InGaZnO4 [P2/m], (Al_Ga–F_i) defect complex, Ga and Zn ordered in rows, charge 0, spin 1/2, about C1 symmetry, nucleus: F with 1 Al at 1.78 Å and 2 Zn at 1.97 to 2.13 Å, part of the defect, 2.18 Å from the atom with the most spin | PBEsol on HSE06 geometries | net spin on the atom (in its Voronoi cell) 0.052 electrons
O-site F dopant in amorphous InGaZnO (In/Ga/Zn = 2/3/1), at an O site with original Ga–O bonds of 1.94 and 2.06 Å and In–O bonds of 2.23 and 2.37 Å, EF at the CBM, referenced to ½F2 and ½O2 | DD-PBE0 (remark: a learned potential made the glass; not checked against measurements; one site in one model) | formation energy (charge +1) -0.44 eV | formation energy (charge -1) 0.41 eV
reaction [Co(H2O)6]²⁺ + C5H5N ⇌ [Co(C5H5N)(H2O)5]²⁺ + H2O in aqueous solution, ligand, in any protonation state: pyridine | r2SCAN-D4/SMD//B3LYP-D4 with no outer waters (remark: the same calculation in ωB97M-V/SMD missed its lab check; the method's mean absolute error on like measurements is 8.8 log units) | log10 of the binding constant at 25 °C 2.3
alpha-quartz SiO2, Hf_i defect, most stable configuration on the diffusion path | HSE (remark: depends on the cell's size; a rival form or path lies close; not checked against measurements) | relaxation volume (charge +4, Fermi level at the valence band top) -38.4 Å³ | relaxation volume (charge +4, Fermi level at the conduction band bottom) 29.0 Å³